First-principles data

1. amorphous InGaZnO4 of low density (5.24 g/cm³), 13 O atoms (those within 4 Å of the defect) at an O vacancy holding one H (charge +1; as H on metal; the missing O was bonded to 1 In, 2 Ga and 1 Zn; nearest metals Ga at 2.0 Å, Ga at 2.0 Å, Zn at 2.1 Å, In at 2.4 Å and Zn at 3.7 Å): r2SCAN meta-GGA (remark: not checked against measurements; a learned potential made the glass; the structure isn't a minimum in HSE06; without the cell's charged background, about 0.2 eV higher per unit of positive charge) average O 1s XPS binding-energy shift (initial-state approximation, referenced to the same atoms without the defect) 0.20 eV